* HfPtGa (P-62c), Ta substituting for Hf, 1 in 12: DFT-HSE06 DOS within ~0.4 eV of EF 0.205 states/eV per atom